First-principles data

1. amorphous Ga-Zn oxide (Ga:Zn = 2:1), Ga atom (bonded to 4 O; 2.94 Å from the defect) at interstitial H (charge -1; as a hydroxyl; nearest metals Ga at 2.4 Å, Zn at 2.5 Å, Zn at 2.6 Å, Zn at 2.6 Å and Ga at 2.7 Å): r2SCAN meta-GGA (remark: not checked against measurements; a learned potential made the glass; metals trap two of the electrons; includes a lasting rearrangement of the glass; without the cell's charged background, about 0.2 eV higher per unit of positive charge; with the core hole its sign may differ) initial-state Ga 1s core-level shift (CLS) from the mean Ga binding energy in the defect-free film 0.07 eV, Ga 1s binding energy shift in the initial-state approximation, relative to the same atom without the defect 0.46 eV
2. cubic yttria in Ia-3, Sn at the Y position, Y site with O coordination number 6 and average bond distance 2.28 Å, supercell moment 0 μB for charge +1, 1 μB for charge 0: HISS (remark: one charge is never the lowest (negative U); the host also self-traps holes; such values missed their lab check) vertical PL energy, valence band hole captured by the defect at q = 0 3.59 eV
3. amorphous In-Ga-Zn oxide (In:Ga:Zn = 2:1:3), Zn atom (bonded to 4 O; 2.61 Å from the defect) (the higher in coupling of 2 such) at an O vacancy holding two H (charge +2; as one H on metal and a hydroxyl; the missing O was bonded to 3 In and 1 Zn; nearest metals In at 2.0 Å, Zn at 2.3 Å, In at 2.4 Å, In at 2.8 Å and Zn at 2.8 Å): LAK on r²SCAN geometries (remark: such values missed their lab check; a learned potential made the glass; the sign means little, as η is near 1) ⁶⁷Zn quadrupole coupling C_Q (eQV_zz/h) 30.4 MHz
4. α-cristobalite SiO2(101) with 4.9 single silanols per nm², C atom (in C6H15O6Si; bonded to H, 2 O and C) of the adsorbed product of the step O-Si(OEt)3* + O3 → O-Si(OEt)2(OCHMe-OOOH)* (earlier: Si(OEt)4 binds at O-H and loses OEt as EtOH), coverage 0.61 per nm²: r²SCAN ΔSCF on r²SCAN+rVV10 geometries (remark: its lab check passed, but had no case like this; the product may have lower forms) C 1s binding energy (referenced to the vacuum level of the adsorbate-free surface, calibrated to one measured line) 294.13 eV
5. amorphous phase of In-Ga-Zn-O with 2:1:1 cation stoichiometry, O atom (bonded to 1 In, 1 Ga and 1 Zn; 4.00 Å from the defect) at an O vacancy with one H 2.6 Å away (charge -1; as H on metal; the missing O was bonded to 2 In and 2 Zn; the metals nearest to the vacant site are Zn at 1.6 Å, In at 1.9 Å, In at 2.1 Å, Zn at 2.5 Å and Zn at 3.5 Å): LAK on r²SCAN geometries (remark: such values missed their lab check; a learned potential made the glass; metals trap two of the electrons, and in HSE06 such forms are almost never as stable as charge +1) oxygen-17 quadrupolar coupling C_Q 4.01 MHz
6. interstitial H in amorphous In2O3 (in cells of 150 atoms), mean over sites: DD-PBE0 + transition-state theory with r²SCAN prefactors (remark: a learned potential made the glass; not checked against measurements; in r2SCAN it would probably ionise first at most sites; a larger cell would probably lower r2SCAN's barrier at most sites) order of magnitude (log10) of the per-second rate of the lowest-barrier H hop among the metals at 100 °C, charge state -1 2.3, order of magnitude (log10) of the per-second rate of the lowest-barrier H hop among the metals at 250 °C, charge state -1 5.4, order of magnitude (log10) of the per-second rate of the lowest-barrier H hop among the metals at 400 °C, charge state -1 7.2
7. a shorted capacitor of wurtzite AlN (0001) between W(110) electrodes, 8 cation planes thick, bcc W strained to fit the film, abrupt single-domain model, polarized from bottom to top, with one N vacancy in the layer of cation plane 6 from the bottom, one per 42 Å², neutral cell, planes counted from the interface that the polarization points away from: r²SCAN+rVV10 (remark: not checked against measurements) cation ⟨q_Bader⟩ in cation layer 7 2.39 e, cation ⟨q_Bader⟩ in cation layer 8 2.15 e
8. cobalt in P6_3/mmc, S–vacancy complex, FM, equilibrium vacancies, p(H2S) = p(H2) = 1 bar, compound formation neglected: RPBE (remark: not checked against measurements) common logarithm of the equilibrium S-to-host atom ratio in solid solution at 100 °C -15.4, common logarithm of the equilibrium S-to-host atom ratio in solid solution at 400 °C -8.9, common logarithm of the equilibrium S-to-host atom ratio in solid solution at 800 °C -5.8
9. Al2 As1 Sb1 in P-4m2, Ru at the Al position, alloy with an ordered atomic arrangement: r²SCAN+rVV10 (remark: the spin is unsure) no. of unpaired electrons for defect charge +1 0.0, no. of unpaired electrons for defect charge 0 1, local magnetic moment on the Ru atom in charge state 0, within its PAW sphere 0.59 μB
10. hydroxylated monoclinic HfO2 (-111) with terminal and bridging OH densities of 2.3 and 2.3 nm⁻² respectively, reaction O-H* + MgCp2 → O-Mg(C5H5)* + CpH (first ligand exchange), 1.31 nm² supercell: r²SCAN+rVV10 (remark: this method missed its lab check on barriers; a higher saddle may lie on the way; a lower path may exist; other bonds change too) barrier height measured from the separated reactants -1.06 eV, back-reaction barrier from the surface-bound products 0.94 eV
11. amorphous In-Ga oxide (In:Ga = 1:1), O atom (bonded to 2 In and 2 Ga; 3.71 Å from the defect) at an O vacancy holding one H (charge +1; as H on metal; the missing O was bonded to 3 In and 1 Ga; nearest metals Ga at 1.9 Å, In at 2.3 Å, In at 2.6 Å, In at 2.7 Å and Ga at 3.6 Å): r2SCAN meta-GGA (remark: such values missed their lab check; a learned potential made the glass) oxygen-17 quadrupolar coupling C_Q 2.19 MHz, EFG asymmetry parameter η 0.43
12. reaction Zr(CH3)2Cp2* → Zr(CH2)(CH3)Cp2* + H* on Al-terminated D023-ZrAl3(110): r²SCAN+rVV10//rev-vdW-DF2 (remark: this method puts whole depositions too far uphill) reaction energy with each species adsorbed separately -0.75 eV
13. Si2H6(a) → SiH3SiH2(a) + H(a) on Rh(211) precovered with 1.7 hexafluoroacetylacetonato ligands/nm², 1.78 nm² cell, hfac: hexafluoroacetylacetonate: rev-vdW-DF2 (remark: this method missed its lab check on clean surfaces' barriers; the layer rearranges into a higher form than its reference, and a lower one may exist; an adsorbate has partly split; an adsorbed state may be short-lived; the layer has a lower arrangement that the search missed; the search may have missed a lower arrangement of the layer; the saddle is mainly another motion than the bond's breaking) activation barrier for the back reaction starting from separately adsorbed products 3.18 eV
14. tetragonal SrTiO3 in I4/mcm, vanadium (V, which isn't a vacancy) on Ti's site, net spin 1 μB at charge 0 and 2 μB at charge -1: r2SCAN meta-GGA (remark: depends on the cell's size; may include a distortion of the host itself) total mass-weighted distortion ΔQ (0/-1) 3.54 amu^½ Å, largest atom displacement on changing charge state, 0/-1 0.16 Å
15. amorphous InGaO_x (In/Ga = 3/1), In atom (bonded to 7 O; to 6 O without the defect; 2.70 Å from the defect) at interstitial H (charge +1; as a hydroxyl; nearest metals In at 2.7 Å, In at 2.7 Å, In at 2.8 Å, In at 2.9 Å and In at 3.0 Å): LAK on r²SCAN geometries (remark: such values missed their lab check, which had only other elements; a learned potential made the glass; includes a lasting rearrangement of the glass; the sign means little, as η is near 1) ¹¹⁵In NMR quadrupolar coupling parameter C_Q 215 MHz
16. germanium, pair made of a substitutional P impurity and a substitutional Al impurity, at the measured lattice, charge 0, C3v symmetry, local vibrational mode: the 2nd highest of 3, 2-fold degenerate: r2SCAN meta-GGA harmonic vibrational wavenumber 375 cm-1, ω_harm (64-site cell, 1 k-point) 375 cm-1
17. amorphous In-Zn oxide (In:Zn = 1:1), In atom (neighbours O at 2.06, 2.14, 2.21, 2.25 and 2.26 Å; nearest metal Zn at 3.01 Å; 3.97 Å from the defect) at an O vacancy with one H 2.7 Å away (charge 0; as H on metal; the missing O was bonded to 2 In and 1 Zn; the metals nearest to the vacant site are In at 1.7 Å, Zn at 2.1 Å, In at 2.2 Å, In at 3.1 Å and Zn at 3.7 Å): LAK on r²SCAN geometries (remark: a learned potential made the glass; this form is never the stable one in HSE06) Ns↑ − Ns↓ in the atom's PAW sphere 0.001 electrons, p contribution to the atom's net spin in its projector augmented-wave (PAW) sphere 0.002 electrons, local d spin magnetization in the PAW sphere 0.001 electrons
18. amorphous Ga-Zn oxide (Ga:Zn = 1:1), O atom (bonded to 1 Ga and 3 Zn; to 1 Ga and 2 Zn without the defect; 3.16 Å from the defect) at interstitial H (charge -1; as H on metal; nearest metals Zn at 1.6 Å, Zn at 1.6 Å, Ga at 2.7 Å, Ga at 3.0 Å and Ga at 3.4 Å): HSE06 on r²SCAN geometries (remark: such values missed their lab check; a learned potential made the glass; usually not the lowest form at this charge; includes a lasting rearrangement of the glass) oxygen-17 quadrupolar coupling C_Q 3.54 MHz
19. Cl transfer to the surface (Ta(CH3)3Cl2* → Ta(CH3)3Cl* + Cl*) on the Si-terminated TaSi2(10-12) slab with a preadsorbed I layer of 6.5 atoms nm⁻², surface cell area 1.53 nm²: harmonic transition-state theory on r²SCAN+rVV10//rev-vdW-DF2 (remark: the same calculation in rev-vdW-DF2 missed its lab check on clean surfaces' barriers; the surface itself rearranges; an adsorbed state may be short-lived; the saddle has no imaginary mode on a rigid slab; the layer rearranges into a higher form than its reference, and a lower one may exist; the search may have missed a lower arrangement of the layer; the saddle is mainly another motion than the bond's breaking; may be too fast, as any rise to the separated fragments isn't counted) lg(k_fwd/s⁻¹) at 200 °C -8.3, lg(k_fwd/s⁻¹) at 300 °C -5.1, lg(k_fwd/s⁻¹) at 400 °C -2.9
20. Ru(EtCp)2 adsorbed on bare θ-TaN(0001), ending in Ta, undissociated, 1.12 molecules/nm²: vdW-DF2 (remark: the same calculation in r2SCAN+rVV10 missed its lab check; partly dissociated, with a bond stretched by over 18%; the surface is metastable, as it has a lower form) binding energy to the surface (negative if bound) -3.69 eV
21. hydroxylated α-Al2O3(1-102) with 4.1 terminal and 4.1 bridging OH per nm², etch step *Al + *OH + HCl(g) → *Al-Cl + H2O(g) (HCl turning OH into H2O), 1.22 nm² surface cell: r²SCAN+rVV10 Δμ per cell along the outward normal (final minus initial surface, any gaseous product removed) -0.36 e Å
22. titanium disilicide in Cmcm, Pt diffusion via vacancies, on the Ti site, paired with a V_Ti, axes a < c < b, rich limits from the pure elements or spontaneous vacancy formation, competing phases ignored: r2SCAN meta-GGA (remark: this method missed its lab check; diffusion in real samples may be far faster) Ea for diffusion, equilibrium cv, Ti-rich 6.46 eV, Ea for diffusion, equilibrium cv, Si-rich 5.05 eV
23. reaction AlH3(N(CH3)3)* → AlH3* + N(CH3)3* on Al/Sc-terminated Al3Sc(111) precovered with 2.5 Me-amd per nm², 2.03 nm² cell, Me-amd: N,N'-dimethylacetamidinate: harmonic transition-state theory on r²SCAN+rVV10//rev-vdW-DF2 (remark: the same calculation in rev-vdW-DF2 missed its lab check on clean surfaces' barriers; the layer rearranges into a higher form than its reference, and a lower one may exist; only an estimate, as no saddle converged; may be too fast, as any rise to the separated fragments isn't counted) log10 of the reactive uptake coefficient at 300 °C, excluding site blocking by the layer 0.0
24. β-Ga2O3 in C2/m, Mn on Ga's site, octahedral Ga site, neutral, 4 unpaired electrons: HSE06 hybrid DFT Mn-O bond length (2 nearest O atoms) 1.92 Å, spring constant along the Mn–O axis for each of the 2 nearest O atoms 7.3 eV/Å², Mn–O distance (3rd nearest O atom) 1.97 Å, Mn–O stretching force constant for the 3rd nearest O atom 5.9 eV/Å², distance between Mn and its 4th closest O neighbour 2.02 Å, Mn–O stretching force constant for the 4th nearest O atom 4.0 eV/Å²